Computed values

r2SCAN-D4//ωB97X-D3(BJ) predicts that ion-pair production in the gas phase (e + As(OH)$_{3}$ → As(OH)$_{2}$⁺ + OH⁻ + e) (remark: not checked against measurements) has a thermodynamic threshold (T = 0 K) of 9.72 eV.